First-principles data

At the hybrid DFT (HSE06) level, interstitial H in amorphous InGaZnO4 (cooled at 270 K/ps) (168-atom sample no. 2, Fermi level at the conduction band minimum, against ½H2) (remark: a learned potential made the glass; not checked against measurements; includes a lasting rearrangement of the glass) shows a minimum E_form over sites (q = -1, hydroxyl next to 2 trapped electrons) of -0.22 eV.